With r2SCAN ΔSCF, we obtain for an O atom (bonded to 3 Al at 1.75 to 1.94 Å; 2.4 Å from the defect's centre; 3.0 Å into the amorphous Al2O3 from the electrode's outer plane) at an O vacancy (1.2 Å outside the electrode's outer plane) in a stack of sandwich of non-crystalline Al<sub>2</sub>O<sub>3</sub> between molybdenum (110) slabs enriched in oxygen by 6.2 atoms per nm² (remark: atoms' shifts narrowly missed their lab check; one small model of the interface; the stack has a lower, rebuilt form; the oxide's binding energies are probably too high) an O 1s XPS peak position in binding energy (E<sub>F</sub> = 0, calibrated to one measured peak) of 531.29 eV.
With r2SCAN ΔSCF, we obtain for an O atom (neighbours Ga at 1.82 Å (which has 4 O), Ga at 1.94 Å (4 O), Ga at 1.95 Å (4 O); 1.69 Å from the defect) at an O vacancy (charge +2; the missing O was bonded to 2 Ga and 1 Zn; nearest metals Ga at 1.9 Å, Ga at 2.1 Å, Zn at 2.5 Å, Ga at 3.4 Å and Ga at 3.5 Å) in amorphous gallium zinc oxide with an atomic Ga:Zn ratio of 2:1 (remark: not checked against measurements; a learned potential made the glass; without the cell's charged background, about 0.2 eV higher per unit of positive charge) an O 1s core-level binding energy shift relative to the O average in the defect-free film of 1.26 eV.
With HSE06, we obtain for the Si-C pair (SiAl–CO) in sapphire (aluminum oxide) (charge +2, spin 1/2, about C1 symmetry, nucleus: C with 1 O at 1.53 Å, 1 Si at 1.87 Å and 2 Al at 2.07 to 2.09 Å, part of the defect and with the most spin) a principal ¹³C hyperfine coupling constant of smallest magnitude of -0.34 MHz, an intermediate-magnitude principal value of the ¹³C hyperfine tensor of 2.41 MHz, a largest-magnitude principal value of the ¹³C hyperfine tensor of 215 MHz and a core contribution to A<sub>iso</sub>(¹³C) of -80.8 MHz.
With HISS, we obtain for interstitial O near the interface of orthorhombic Hf0.5Zr0.5O2(100) on amorphous SiO2 (0.4 Å into the orthorhombic Hf0.5Zr0.5O2 from interface 2, bonded to 1 Hf + 1 Si + 1 Zr at charge +2, bonded to 1 Hf + 1 Si + 1 Zr at charge -2) (remark: one site in one model; shallow levels aren't counted; its rebonding leaves an atom further out short of a bond; the defect moves or rebonds away from this site; its depth differs with its charge) a lowest-energy charge state with the Fermi level at the valence-band maximum of orthorhombic Hf<sub>0.5</sub>Zr<sub>0.5</sub>O<sub>2</sub> of 2 e and a thermodynamically stable charge state at E<sub>F</sub> = E<sub>CBM</sub> of orthorhombic Hf<sub>0.5</sub>Zr<sub>0.5</sub>O<sub>2</sub> of -2 e.